DFT results

According to r2SCAN+rVV10, ordered Mg0.8Zn0.2Te (space group R3m, no. 160) has a κL along the highest-κ direction at room temperature (r2SCAN, BTE) of 9.13 W m⁻¹ K⁻¹.

At the DFT-r2SCAN level, lead sesquioxide (Pb2O3) (space group P21/c, no. 14) shows a κL along the highest-κ direction at room temperature (r2SCAN, BTE) of 2.16 W m⁻¹ K⁻¹.

According to r2SCAN+rVV10, β-indium monoselenide has a κL along the highest-κ direction at room temperature (r2SCAN, BTE) of 12.03 W m⁻¹ K⁻¹.

According to DFT-r2SCAN, BaSO4 (space group Pnma) has a κL along the highest-κ direction at room temperature (r2SCAN, BTE) of 0.93 W m⁻¹ K⁻¹ and a κL(isotopically pure)/κL(natural) − 1 (r2SCAN, 300 K) of 0.22 %.

At the r2SCAN+rVV10 level, ordered SrSe0.25S0.75 (space group C2/m, no. 12) shows a κL along the highest-κ direction at room temperature (r2SCAN, BTE) of 8.11 W m⁻¹ K⁻¹ and a gain in phonon thermal conductivity at room temperature on removing isotope scattering (r2SCAN with a dispersion correction) of 1.3 %.

At the r2SCAN+rVV10 level, Ba2SrThTe7 (space group Imm2) shows a κL along the highest-κ direction at room temperature (r2SCAN, BTE) of 0.63 W m⁻¹ K⁻¹.

At the DFT-r2SCAN level, CuAuS (space group Cmcm) shows a κL along the highest-κ direction at room temperature (r2SCAN, BTE) of 4.25 W m⁻¹ K⁻¹.

According to DFT-r2SCAN, InAl2P3 (space group Cmc21) (temperature: 300) has a κL along the highest-κ direction at room temperature (r2SCAN, BTE) of 27.95 W m⁻¹ K⁻¹, an average LTC at room temperature excluding isotope scattering, from r2SCAN Boltzmann transport calculations of 26.88 W m⁻¹ K⁻¹, a four-phonon scattering rate of heat-carrying phonons normalized to their total rate at room temperature (Boltzmann equation, r2SCAN functional) of 7.0 %, a κ-weighted median phonon MFP (r2SCAN, BTE, 300 K) of 666.8 nm, a lattice thermal conductivity along the a axis at room temperature from the Boltzmann transport equation with r2SCAN of 25.87 W m⁻¹ K⁻¹ and a phonon thermal conductivity along b at room temperature from r²SCAN Boltzmann transport calculations of 26.67 W m⁻¹ K⁻¹.

At the DFT-r2SCAN level, rock-salt magnesium selenide (space group Fm-3m, no. 225) shows a κL along the highest-κ direction at room temperature (r2SCAN, BTE) of 10.75 W m⁻¹ K⁻¹.

According to DFT-r2SCAN, orthorhombic LuGaO3 (temperature: 300) has a κL along the highest-κ direction at room temperature (r2SCAN, BTE) of 6.62 W m⁻¹ K⁻¹, an average LTC at room temperature excluding isotope scattering, from r2SCAN Boltzmann transport calculations of 6.32 W m⁻¹ K⁻¹, a four-phonon scattering rate of heat-carrying phonons normalized to their total rate at room temperature (Boltzmann equation, r2SCAN functional) of 8.6 %, a κ-weighted median phonon MFP (r2SCAN, BTE, 300 K) of 46.3 nm, a lattice thermal conductivity along the a axis at room temperature from the Boltzmann transport equation with r2SCAN of 6.23 W m⁻¹ K⁻¹ and a phonon thermal conductivity along b at room temperature from r²SCAN Boltzmann transport calculations of 6.01 W m⁻¹ K⁻¹.

At the r2SCAN+rVV10 level, Sn3Se4 (space group Pbam) (temperature: 300) (remark: without scattering by electrons) shows a κL along the highest-κ direction at room temperature (r2SCAN, BTE) of 1.82 W m⁻¹ K⁻¹, an average LTC at room temperature excluding isotope scattering, from r2SCAN Boltzmann transport calculations of 1.12 W m⁻¹ K⁻¹, a lattice thermal conductivity along the a axis at room temperature from the Boltzmann transport equation with r2SCAN of 0.78 W m⁻¹ K⁻¹, a phonon thermal conductivity along b at room temperature from r²SCAN Boltzmann transport calculations of 0.73 W m⁻¹ K⁻¹ and a lattice thermal conductivity along the c axis at room temperature (BTE, r2SCAN) of 1.82 W m⁻¹ K⁻¹.

At the DFT-r2SCAN level, RhSbTe (space group P213) shows a κL along the highest-κ direction at room temperature (r2SCAN, BTE) of 16.44 W m⁻¹ K⁻¹.

According to DFT-r2SCAN, cristobalite-like boron phosphate has a κL along the highest-κ direction at room temperature (r2SCAN, BTE) of 55.01 W m⁻¹ K⁻¹.

At the DFT-r2SCAN level, chalcopyrite magnesium germanium phosphide shows a κL along the highest-κ direction at room temperature (r2SCAN, BTE) of 25.84 W m⁻¹ K⁻¹.

According to DFT-r2SCAN, Cu2InAlSe4 (space group I-4, no. 82) has a κL along the highest-κ direction at room temperature (r2SCAN, BTE) of 5.28 W m⁻¹ K⁻¹.

According to DFT-r2SCAN, barium digermanate (BaGe2O5) (space group Cmce, no. 64) has a κL along the highest-κ direction at room temperature (r2SCAN, BTE) of 6.70 W m⁻¹ K⁻¹.

At the r2SCAN+rVV10 level, Bi2Te2S (space group R-3m, no. 166) shows a κL along the highest-κ direction at room temperature (r2SCAN, BTE) of 2.72 W m⁻¹ K⁻¹.

At the DFT-r2SCAN level, CaGa10O16 (space group R3m, no. 160) shows a κL along the highest-κ direction at room temperature (r2SCAN, BTE) of 5.55 W m⁻¹ K⁻¹.

At the DFT-r2SCAN level, half-Heusler LiAlSi shows a κL along the highest-κ direction at room temperature (r2SCAN, BTE) of 20.45 W m⁻¹ K⁻¹.

At the r2SCAN+rVV10 level, Mo2TcSe3I (space group P-1, no. 2) shows a κL along the highest-κ direction at room temperature (r2SCAN, BTE) of 7.45 W m⁻¹ K⁻¹.

At the DFT-r2SCAN level, PtSnO4 (space group I41md, no. 109) shows a κL along the highest-κ direction at room temperature (r2SCAN, BTE) of 24.82 W m⁻¹ K⁻¹.

According to r2SCAN+rVV10, ordered GaSe0.75S0.25 (space group P21/m, no. 11) (temperature: 300) has a κL along the highest-κ direction at room temperature (r2SCAN, BTE) of 22.49 W m⁻¹ K⁻¹, an average LTC at room temperature excluding isotope scattering, from r2SCAN Boltzmann transport calculations of 15.70 W m⁻¹ K⁻¹, a four-phonon scattering rate of heat-carrying phonons normalized to their total rate at room temperature (Boltzmann equation, r2SCAN functional) of 9.0 %, a κ-weighted median phonon MFP (r2SCAN, BTE, 300 K) of 133.7 nm, a lattice thermal conductivity along the a axis at room temperature from the Boltzmann transport equation with r2SCAN of 21.11 W m⁻¹ K⁻¹ and a phonon thermal conductivity along b at room temperature from r²SCAN Boltzmann transport calculations of 22.49 W m⁻¹ K⁻¹.

At the r2SCAN+rVV10 level, Bi2In2Se5 (space group P3m1, no. 156) (temperature: 300, grain: 20) shows a κL along the highest-κ direction at room temperature (r2SCAN, BTE) of 4.48 W m⁻¹ K⁻¹, an average LTC at room temperature excluding isotope scattering, from r2SCAN Boltzmann transport calculations of 3.19 W m⁻¹ K⁻¹, a four-phonon scattering rate of heat-carrying phonons normalized to their total rate at room temperature (Boltzmann equation, r2SCAN functional) of 10.7 %, a κ-weighted median phonon MFP (r2SCAN, BTE, 300 K) of 39.1 nm, a lattice thermal conductivity along the a axis at room temperature from the Boltzmann transport equation with r2SCAN of 4.48 W m⁻¹ K⁻¹ and a phonon thermal conductivity along b at room temperature from r²SCAN Boltzmann transport calculations of 4.48 W m⁻¹ K⁻¹.

According to r2SCAN+rVV10, Ga4GeSb2Se (space group I-42m, no. 121) has a κL along the highest-κ direction at room temperature (r2SCAN, BTE) of 10.20 W m⁻¹ K⁻¹.